First-principles data

Ta8Zn (I4/mmm, no. 139) / hybrid DFT (HSE06) / density of states within about 0.4 eV of the Fermi level: 0.736 states/eV per atom
Ra2PdO3 (001) (Immm, no. 71), 20.2-Å-thick slab / r2SCAN+SOC / ionization potential: 2.02 eV